First-principles data

| Crystal | Space group | System | Functional | Remark | Result |
|---|---|---|---|---|---|
| Ru | P63/mmc | interstitial N at the basal ⟨a⟩ edge dislocation, Burgers vector 1/3⟨11-20⟩, line along ⟨1-100⟩, glide plane (0001), one defect per 9.3 Å of line | PBEsol | the same calculation in r2SCAN missed its lab check in other metals | defect–dislocation binding energy, positive for attraction 1.93 eV |
| SiC (silicon carbide) | #186 | vanadium on the silicon sublattice at the Si core of a basal 30° Shockley partial, 4H polytype, Burgers vector 1/3⟨1-100⟩, line along ⟨11-20⟩, glide plane (0001), core structure: glide set, with its core atoms paired along the line, one defect per 12.3 Å of line | HSE06 on r2SCAN geometries | the same calculation in r2SCAN missed its lab check in Si | defect–dislocation binding energy at E_F = E_V + 0.72 eV, positive for attraction 0.43 eV; defect–dislocation binding energy at E_F = E_V + 2.96 eV, positive for attraction 0.70 eV |